Crystal, Symmetry, Method, K0 [GPa]
cubic Au4 Co16 Sc3 Ti1, "P4̄3m, No. 215", SevenNet-0 (machine-learned potential), 167
orthorhombic Pd3 Pt2 Yb1, "Cmmm, No. 65", SevenNet-0 (machine-learned potential), 144